Simulation summary

DFT-PBE predicts that monoclinic Ni2Cu5 [C2/m, no. 12] (-3% (001) biaxial strain) has a density of states within about 0.2 eV of the Fermi level of 0.593 states/eV per atom, an energy relative to the unstrained cell of 16.34 meV/atom and a mean in-plane stress, positive in tension of -7.578 GPa.
DFT-PBEsol gives hexagonal CdS (-0.8% (0001) biaxial strain) a calculated band gap of 0.96 eV. Measurements on unstrained CdS (wurtzite, P63mc) find a band gap of 2.42 eV (at Γ).
DFT-PBEsol predicts that monoclinic Hf2Nb3C2N3 [C2/m, no. 12] (+4.5% shear deformation between [010] and [100]) has a density of states within about 0.2 eV of the Fermi level of 0.362 states/eV per atom, an energy relative to the unstrained cell of 16.99 meV/atom and a shear stress of 10.81 GPa.
DFT (LDA) predicts that orthorhombic Ru2NiAl3 [Cmmm, no. 65] has a volume of 12.5 Å³ per atom.